First-principles data

When Hg3ZnTe4 (100) [I-42m] (9.6 Å slab) is calculated with PBEsol, the conduction band minimum below the vacuum level is 4.1 eV.

When aluminum incorporated on the indium sublattice (site 2 of 3) in Ba2AgZn3In4 [C222] (1/12 substitution) is calculated with PBEsol, the lattice parameter a is 6.608 angstrom, the unit-cell edge length b is 6.622 angstrom, the c lattice constant is 11.30 angstrom, the average distance from the dopant site to its 4 nearest neighbors is 2.685 angstrom and the ΔV_atom/V_atom is -1.070 %.

We ran r2SCAN on platinum incorporated on the tantalum sublattice (site 1 of 2) in 6R-tantalum diselenide (1/8 substitution) and found that its electronic DOS in a window of about ±0.4 eV centered on the Fermi energy is 0.497 states/eV per atom.

We ran r2SCAN on nitrogen incorporated on the oxygen sublattice (site 3 of 4) in Rb4CuSi2O7 [P-1] (1/14 substitution) and found that its substitutional energy is 5.4 eV.

We ran r2SCAN+SOC on Ti substituting for Sc in ScHfIr2 [P4/mmm] (1 in 8) and found that its substitutional energy is 0.8 eV.

We ran r2SCAN on gallium incorporated on the magnesium sublattice in MgCu2Zn4 [I4/mmm] (1/4 substitution) and found that its substitutional energy is 0.8 eV.

When neutral lanthanum on the yttrium site (site 1 of 2) in LaY3As4 [Cmmm] (32-atom supercell, referenced to the pure elements) is calculated with PET-OMAD-S (machine-learned potential), the defect formation enthalpy ΔHf is 0.7 eV.

When Hf8NiGe3 [P422] is calculated with MACE-MPA-0 (machine-learned potential), the Voigt–Reuss–Hill shear modulus is 67.10 GPa, the E_VRH is 173.4 GPa, the frequency of the highest optical mode at Γ in the computed cell is 194.7 cm-1, the mixing energy relative to Hf2Ge and Hf2Ni in the I4/mcm structure is 10.89 meV per atom, the polycrystalline Poisson's ratio ν (Hill average) is 0.293 and the aggregate compressional wave velocity VP is 4.310 km s⁻¹.